Simulation summary

Q: What does HSE06 hybrid DFT give for TaRb3Te2S2 [No. 42]?
A: The calculated band-gap energy is 2.5 eV.